Computed values

hexagonal BaGe3 (10-11) (P63/mmc) (3.8 Å thick layer) was studied in GGA-PBEsol, where its ionization potential equals 3.70 eV.
Within DFT-LDA, tetragonal HfO2 (100) (P42/nmc) (5.3 Å thick layer) is found to have an ionization potential of 4.97 eV.
A sheet of Sb2S3 was studied in GGA-PBE, where its ionization potential equals 5.51 eV.
Within HSE06@PBE, trigonal Ga2AlP2As (11-20) (P3m1) (3.9 Å thick layer) is found to have an ionization potential of 6.04 eV.
Within GGA-PBE, a sheet of SnGe3S4Se4 (remark: doubtful) is found to have an ionization potential of 5.77 eV.
The (11-20) surface of MgZnO2 (P3m1) (9.8 Å film) was studied in GGA-PBE, where its ionization potential equals 5.72 eV.
In experiments on SiO2 (amorphous), the ionisation energy is 9.4 eV. Within WC, the (100) surface plane of stishovite (SiO2) (P42/mnm) (8.4 Å thick layer) is found to have an ionization potential of 8.53 eV.
The (100) surface of Ga5As4Sb (Imm2) (4.1 Å film) was studied in GGA-PBEsol, where its ionization potential equals 5.17 eV.
orthorhombic BiSbSe3 (100) (Pnma) (11.6 Å thick layer) was studied in HSE06@PBE, where its ionization potential equals 5.49 eV.
Neutral Vac_Se (site 3 of 3) in a sheet of WSSe (27-atom simulation cell) was studied in PW91 (remark: doubtful), where its ionization potential equals 5.57 eV.
A sheet of Sn2GeSSe5 (Cm) (1 layer) was studied in PBE+D3(BJ) (remark: doubtful), where its ionization potential equals 5.94 eV.
Within DFT-LDA, the (010) surface of monoclinic ZrO2 (P21/c) (10.5 Å film) is found to have an ionization potential of 4.00 eV.